Calculated properties

Formula, Space group, System, measured, Method, Calculated band gap [eV]
hexagonal Hf6NiAl2, "P-62m, no. 189", -, -, HSE12s, 0.00
SrCa3Ge4, Cm, -2% uniaxial strain along [100], -, HSE12s, 0.00
monoclinic K2HfF4BrCl, "Cm, no. 8", at p = 3 GPa, -, N12-SX, 6.66
SrBi2ZrO6, R3, -, -, GGA-PBEsol, 3.08
monoclinic MoAs2, "C2/m, no. 12", +1.6% (001) biaxial strain, "unstrained MoAs2 (C2/m): band gap 0 eV (a metal, no gap)", HSE06 hybrid DFT, 0.00
rhombohedral Zr2VAl3, "R-3m, no. 166", uniaxial [0001] strain of -1.2%, -, PBEsol+DMFT, 0.00
Co3Si, P63/mmc, -, "Co3Si (phase not stated): band gap 0 eV (metallic, no gap)", MS-B86bl, 0.00
orthorhombic GeIBr, "Pmn21, no. 31", -, -, rVV10, 1.57
tetragonal ordered NaBr0.5Cl0.5, "P4/mmm, no. 123", 3/3 SL, -, SCAN0, 6.82
orthorhombic Sn2Ge4SiC, "Fmm2, no. 42", uniaxial [001] strain of +2.4%, -, HSE06 hybrid DFT, 0.00
HfO2, P42/nmc, +3.6% shear strain between [001] and [110], unstrained HfO2 (phase not stated): band gap 5.9 eV, HSE06 hybrid DFT, 6.38
trigonal Pt3Ag2Cu, "P-3m1, no. 164", "+2% [11-20] uniaxial strain, lateral dimensions fixed", -, HSE12s, 0.00